Calculated properties

Crystal & Symmetry & Method & Volumetric mass density [g/cm3] & Formation energy ΔE_cp relative to the most competing phases [meV/atom] & Cohesive energy per atom [eV/atom] \\
\hline
Na3Y(BO3)2 & P2_1/c, no. 14 & r2SCAN & 3.15 & -17 & 5.76 \\